Within r2SCAN, orthorhombic YPdZn (space group Pnma) is found to have a number of 4d electrons per yttrium atom in filled states of 2.2, a centroid of the occupied Y 4d PDOS (E$_{F}$ = 0) of -2.36 eV, a number of 4d electrons per palladium atom in filled states of 9.4, a centroid of the occupied Pd 4d PDOS (E$_{F}$ = 0) of -3.53 eV, a number of 3d electrons per zinc atom in filled states of 10 and a centroid of the occupied Zn 3d PDOS (E$_{F}$ = 0) of -7.29 eV.
Sr3Nb2O8 (space group R-3m) was studied in r2SCAN, where its r2SCAN band gap without spin-orbit coupling equals 4.95 eV.